First-principles data

- In2Te2S, nanosheet: GGA-PBE E_form -0.3 eV atom⁻¹
- CsBaFeO3 (Cmce): PBE+U E_form -2.2 eV atom⁻¹
- ScYAl2N4 (P2/m): PET-MAD-S 1.6 (machine-learned potential) E_form -1.6 eV atom⁻¹
- PdNi (P-6m2): GGA-PBE E_form 0.1 eV atom⁻¹
- GaAlSb2 (P2/m): PET-OMat-S (machine-learned potential) E_form 0.0 eV atom⁻¹
- Mg2Cd2Se3Te (P3m1): SevenNet-0 (machine-learned potential) E_form -0.9 eV atom⁻¹
- ScBN2 (P3m1): GGA-PBEsol E_form -0.9 eV atom⁻¹
- palladium monogermanide (P63/mmc): GGA-PBEsol E_form -0.1 eV atom⁻¹
- Mn4GaAlB4 (C2/m): r²SCAN (remark: doubtful: it includes the strain energy of another functional's geometry) E_form -0.3 eV atom⁻¹
- PbTi2ZrS6 (P4/mmm): SevenNet-0 (machine-learned potential) (remark: doubtful: it relaxed to a cell whose proportions differ from the given one's by over 8%) E_form -0.9 eV atom⁻¹
- ScLuO3 (R32): GGA-PBEsol (remark: doubtful: it includes the strain energy of another functional's geometry) E_form -3.6 eV atom⁻¹
- Hg2AsCl (R3m): PW91 E_form -0.3 eV atom⁻¹
- GeSnSSe (P4/mmm): GGA-PBE E_form -0.3 eV atom⁻¹
- BaYbPBr (R3m): MACE-MPA-0+D3(BJ) (machine-learned potential) E_form -1.7 eV atom⁻¹
- InGaAlN3 (P3m1): SevenNet-l3i5 (machine-learned potential) E_form -0.5 eV atom⁻¹
- In2Al2PSb3 (P3m1): PET-OMAD-S (machine-learned potential) E_form -0.1 eV atom⁻¹